{"formula": "Ti2Ir2In", "sg": "P4/mbm", "xc": "r2SCAN", "absolute value of eQV_zz/h at the iridium nucleus [MHz]": 209, "highest Ir NQR frequency [MHz]": 107}
{"formula": "Nb4SnBa6O18", "sg": "R-3m, rhombohedral", "case": "substitutional fluorine impurity at the oxygen site, 18h site at (0.16, 0.84, 0.53)", "xc": "r2SCAN with HSE06 band edges", "remark": "further charges may be stable", "donor ionization energy (+/0) [eV]": 0.71}
{"formula": "Au2AgIrBa8", "sg": "P2/m, monoclinic", "xc": "r2SCAN", "bulk-to-shear modulus ratio": 2.34}
{"formula": "Sr2SnMoO6", "sg": "P21/c", "xc": "r2SCAN", "site-projected magnetic moment of Mo [Bohr magnetons]": 1.06}
{"formula": "CuNiZr", "sg": "Cmcm, orthorhombic", "case": "neutral zirconium vacancy, zirconium-rich environment", "xc": "r2SCAN", "remark": "ends as Cu on Zr's site beside a vacancy of Cu", "net moment change [Bohr magnetons]": 0.0}
{"formula": "GaAuV", "sg": "P2_1/m, monoclinic", "xc": "r2SCAN", "η_Q(V)": 0.32, "electric field gradient V_zz at Au [×10²¹ V/m²]": -18.8, "η_Q(Au)": 0.31}
{"formula": "monoclinic zirconium dioxide", "case": "substitutional cobalt impurity at the zirconium site, optimal growth conditions for forming the defect", "xc": "r2SCAN with HSE06 band edges", "formation energy E_f of the defect with charge +3 for a Fermi level at the top of the valence band [eV]": 1.08, "formation energy E_f of the defect with charge +2 for a Fermi level at the top of the valence band [eV]": 0.96, "formation energy E_f of the defect with charge +1 for a Fermi level at the top of the valence band [eV]": 1.65}
{"formula": "zinc-blende GeSi", "sg": "F-43m", "case": "Pt on Ge's site", "xc": "HSE06", "charge-state transition level (+/0) referenced to the VBM [eV]": 0.25, "donor ionization energy (+/0) [eV]": 0.85, "acceptor ionization energy (0/-) [eV]": 0.75, "charge-state transition level (0/-) under the CBM [eV]": 0.35}
{"formula": "cadmium oxide", "sg": "P3m1, trigonal", "case": "hole carriers", "xc": "HSE06 with spin–orbit coupling", "maximum S²σ/τ at 300 K for abs(S) ≥ 100 μV/K [×10¹⁰ W/(m K² s)]": 9.0}
{"formula": "barium zinc niobate", "sg": "P-3m1, trigonal", "case": "niobium vacancy, optimal growth conditions for forming the defect", "xc": "r2SCAN with HSE06 band edges", "defect formation energy with E_F halfway between the VBM and CBM [eV]": 3.74}
{"formula": "In2Sn3S7", "sg": "P21/m", "xc": "HSE06 with spin–orbit coupling", "intrinsic Seebeck coefficient along the second most conductive axis at 600 K [μV K⁻¹]": 90, "intrinsic Seebeck coefficient along the second most conductive axis at 900 K [μV K⁻¹]": 27}
{"formula": "CeBa2KF8", "sg": "I-4m2, tetragonal", "xc": "r2SCAN+U shifted to the HSE06 gap", "RI (long-wavelength limit)": 1.47, "electronic dielectric constant": 2.15, "refractive index n (λ = 589 nm)": 1.47, "long-wavelength birefringence": 0.004, "589 nm birefringence": 0.004, "Abbe value": 100}
{"formula": "K2ZrSi3O9", "sg": "P63/m", "case": "V on Zr's site", "xc": "r2SCAN with HSE06 band edges", "free-to-bound emission linewidth at 300 K (hole capture in charge state -1) [eV]": 0.78}
{"formula": "GaReSi", "sg": "P4/nmm, tetragonal", "case": "n-type carriers", "xc": "r2SCAN with spin–orbit coupling", "remark": "The undoped crystal's own electrons and holes change the coefficient by 10 μV/K or more up to 10¹⁸ per cm³ at 300 K, up to 10¹⁹ at 600 K and up to 10²⁰ at 900 K, and the second set's often at heavier doping and lower temperature too. Those values hang on the gap, and on giving electrons and holes the same relaxation time. HSE06 gives these bands a gap of 0.63 eV", "thermopower at 600 K for a doping level of 1e+18 cm⁻³ [μV K⁻¹]": 0}
{"formula": "NiMnP", "sg": "Pnma, orthorhombic", "xc": "r2SCAN with spin–orbit coupling", "m_orb(Mn) for M ∥ b [Bohr magnetons]": 0.004, "manganese orbital moment m_orb for S ∥ c [Bohr magnetons]": 0.004}
{"formula": "Ir2NiV", "sg": "P4/mmm, tetragonal", "xc": "r2SCAN with spin–orbit coupling", "MAE per unit volume [MJ/m³]": 1.18, "magnetocrystalline energy [meV per magnetic atom]": 0.095, "spin magnetization [T]": 0.07}
{"formula": "AuPtSc2Ge2", "sg": "P3m1, trigonal", "case": "197Au Mössbauer spectroscopy", "xc": "r2SCAN", "Au Mössbauer ΔE_Q [mm/s]": 0.97, "electric field gradient V_zz at Au [×10²¹ V/m²]": 9.17, "η_Q(Au)": 0.00}
{"formula": "Ga4TiO8", "sg": "C2/m", "case": "Al on Ti's site, in the growth that favours it most", "xc": "r2SCAN with HSE06 band edges", "remark": "further charges may be stable", "formation energy E_f of the defect with charge 0 for a Fermi level at the top of the valence band [eV]": 1.52}
{"formula": "Nb6Mg3O11", "sg": "P-3m1, trigonal", "case": "substitutional chlorine impurity at the oxygen site, 2d site at (1/3, 2/3, 0.81), at the chemical potential limit minimizing the defect formation energy", "xc": "r2SCAN with HSE06 band edges", "remark": "further charges may be stable", "defect formation energy with E_F halfway between the VBM and CBM [eV]": 0.89}
{"formula": "cubic iron(110) grown on silica(110) (I-42d)", "xc": "r2SCAN+rVV10", "remark": "this method failed a lab check: work of separation", "work per unit area to separate the interface into two free surfaces [J/m^2]": 0.90}
{"formula": "BaLa2(Te3O8)(TeO3)2", "sg": "C2/c", "xc": "r2SCAN", "hole Fröhlich parameter α_h": 6.16}
{"formula": "2H-tungsten disulfide", "case": "substitutional phosphorus impurity at the tungsten site", "xc": "r2SCAN+rVV10 with HSE06 band edges", "remark": "further charges may be stable", "acceptor ionization energy (0/-) [eV]": 0.35, "charge-state transition level (0/-) under the CBM [eV]": 1.22}
{"formula": "RbHg(OCN)3", "sg": "Pnma", "xc": "r2SCAN", "absolute value of eQV_zz/h at the mercury nucleus [MHz]": 466, "highest Hg NQR frequency [MHz]": 236}
{"formula": "InPtRhZr", "sg": "I-4m2, tetragonal", "xc": "r2SCAN", "electric field gradient V_zz at Pt [×10²¹ V/m²]": -7.91, "η_Q(Pt)": 0.00}
{"formula": "Al2RhMn", "sg": "P4/mmm, tetragonal", "xc": "r2SCAN with spin–orbit coupling", "manganese orbital moment m_orb for S ∥ c [Bohr magnetons]": 0.025, "rhodium orbital moment m_orb for S ∥ c [Bohr magnetons]": 0.004, "orbital magnetic moment of manganese with spins along the a axis [Bohr magnetons]": 0.011, "orbital magnetic moment of rhodium with spins along the a axis [Bohr magnetons]": 0.002}
{"formula": "strontium gallate", "sg": "P2_1, monoclinic", "case": "substitutional vanadium impurity at the gallium site, Wyckoff position 2a (0.22, 0.67, 0.72)", "xc": "r2SCAN with HSE06 band edges", "remark": "further charges may be stable", "charge-state transition level (2+/+) referenced to the VBM [eV]": 2.66, "charge-state transition level (2+/+) under the CBM [eV]": 2.15, "charge-state transition level (+/0) referenced to the VBM [eV]": 3.83, "donor ionization energy (+/0) [eV]": 0.97}
{"formula": "Rh8Cr", "sg": "I4/mmm, tetragonal", "xc": "r2SCAN with spin–orbit coupling", "MAE per unit volume [MJ/m³]": -0.69, "magnetocrystalline energy [meV per magnetic atom]": -0.53}
{"formula": "RhFeTa2", "sg": "P4/mmm, tetragonal", "xc": "r2SCAN with spin–orbit coupling", "tantalum orbital moment m_orb for S ∥ c [Bohr magnetons]": 0.007, "rhodium orbital moment m_orb for S ∥ c [Bohr magnetons]": 0.007, "orbital magnetic moment of tantalum with spins along the a axis [Bohr magnetons]": 0.013, "orbital magnetic moment of rhodium with spins along the a axis [Bohr magnetons]": 0.016}
{"formula": "Ga2Sr3O6", "sg": "I4/mmm, tetragonal", "case": "native gallium interstitial, optimal growth conditions for forming the defect", "xc": "r2SCAN with HSE06 band edges", "remark": "further charges may be stable", "defect formation energy with E_F halfway between the VBM and CBM [eV]": 0.97}
{"formula": "silicon disulfide", "sg": "P2_1/c, monoclinic", "case": "substitutional manganese impurity at the silicon site", "xc": "r2SCAN+rVV10 with HSE06 band edges", "charge-state transition level (+/0) referenced to the VBM [eV]": 0.63, "donor ionization energy (+/0) [eV]": 3.45}
{"formula": "MoW2S6", "sg": "P3m1, trigonal", "case": "hole carriers", "xc": "HSE06 with spin–orbit coupling", "maximum power factor per unit relaxation time (PF/τ) at 300 K [×10¹⁰ W/(m K² s)]": 4.9, "maximum power factor per unit relaxation time (PF/τ) at 600 K [×10¹⁰ W/(m K² s)]": 14, "maximum power factor per unit relaxation time (PF/τ) at 900 K [×10¹⁰ W/(m K² s)]": 24}
{"formula": "BiCo6Y12", "sg": "Im-3, cubic", "xc": "r2SCAN", "magnon energy bandwidth [meV]": 325}